HoNiSn (Pnma, #62) was studied in DFT-r2SCAN, where its V/N equals 19.9 Å³ per atom.
Within DFT-r2SCAN, Ti4VRu3 (Pmmm) is found to have a Drude plasma frequency of 3.40 eV, an rms electron group velocity at EF of 3.80 ×10⁵ m/s, a product of resistivity and mean free path of 19.5 ×10⁻¹⁶ Ω m², an ωp,min of 3.22 eV, an ωp,max of 3.62 eV and a ρλ product along the best axis of 16.5 ×10⁻¹⁶ Ω m².
Sc₄Pt₃In (P4/mmm, #123) was studied in DFT-r2SCAN, where its ε1 at 633 nm equals -3.2 and its optical dielectric constant (imaginary part, 633 nm) equals 6.5.
Within r2SCAN shifted to the HSE06 gap, KNiTiS3 (P21/m) is found to have a real part of the refractive index at 589 nm with the electric field 28° off the a axis of 2.54, a principal refractive index at 589 nm (5° from b) of 3.40 and a principal index of refraction at λ = 589 nm with vibration direction 51° from c of 3.94.
Within r2SCAN+rVV10, Mg₂AuInSe₄ (I4̄2m, #121) is found to have a V/N of 26.5 Å³ per atom.
Within DFT-r2SCAN, CsNa3P4O12·4H2O (Imm2) is found to have a rate of change of the band gap with pressure of 110 meV/GPa, a calculated slope of Eg versus the natural logarithm of volume of -3.24 eV and a bulk modulus of elasticity of 29.4 GPa.
Ba₂Pd(OH)₆ (P2₁/c, #14) was studied in DFT-r2SCAN, where its calculated band gap equals 2.65 eV.
Within DFT-r2SCAN, Sc₆Al₂CO (Fm3̄m, #225) is found to have an electric field gradient Vzz at Sc of -6.13 ×10²¹ V/m², a η of the EFG at Sc of 0.00, a magnitude of the Sc quadrupole coupling constant of 32.6 MHz, a maximum scandium nuclear quadrupole resonance (NQR) frequency of 6.99 MHz, an electric field gradient Vzz at Al of 0.00 ×10²¹ V/m² and an electric field gradient Vzz at C of 0.00 ×10²¹ V/m².
Within DFT-r2SCAN, Y2RuB10 (Pbam) is found to have an average volume of yttrium atoms by Bader partitioning of 14.2 Å³, an average volume of ruthenium atoms by Bader partitioning of 16.1 Å³ and an average volume of boron atoms by Bader partitioning of 9.0 Å³.
AmTeO₅ (P1̄, #2) was studied in DFT-r2SCAN, where its VB1–VB2 splitting in the spin channel of the VBM equals 0.00 eV.
Within DFT-r2SCAN, CaMgPuN₃ (P2₁/m, #11) is found to have a N_3d(EF) of Ca in states/(eV·Ca atom) of 0.036, a N_6d(EF) of Pu in states/(eV·Pu atom) of 0.047, a N_5f(EF) of Pu in states/(eV·Pu atom) of 0.67 and a N_2p(EF) of N in states/(eV·N atom) of 0.083.
Within r2SCAN+rVV10, Fr₃RbNa₂Bi₂ (P3m1, #156) is found to have an energy above the hull (EAH) of 8 meV atom⁻¹, a calculated density of 5.32 g cm⁻³ and a heat of formation with spin-orbit effects included of -0.483 eV per atom.